First-principles data

According to DFT-r2SCAN, cubic Fr₄NaHg₃F₁₂ (space group Im3̄m) has a magnetization M of 0.05 μB/atom.
At the r2SCAN+U level, rhombohedral NaBi₂MnO₆ (space group R3) shows a magnetization M of 0.20 μB/atom.
At the DFT-r2SCAN level, hexagonal Y₂IrGa₃ (space group P6₃/mmc) shows a magnetization M of 0.05 μB/atom.
According to r2SCAN+rVV10, Ni2FeTe6 (space group C2/m) has a magnetization M of 0.00 μB/atom.